Calculated properties

Formula & Symmetry & Theory & Cell volume per atom [Å^3/atom] \\
\hline
MgHf3ZrZn & I4/mmm & PET-OMat-S (machine-learned potential) & 22 \\